Simulation summary

## GdSnS in P4/nmm, No. 129
DFT (PBEsol) results
electronic density of states near the Fermi level (within about 0.2 eV): 0.456 states/eV per atom
electron spin polarization in an energy window around E_F: -9.73 %
stiffness matrix element C11: 37.65 GPa
stiffness matrix element C12: 36.94 GPa
stiffness matrix element C13: 23.25 GPa
stiffness matrix element C33: 83.85 GPa

## BeSiSb2 in I-42d, No. 122
r2SCAN meta-GGA results
E_f: 0.04 eV per atom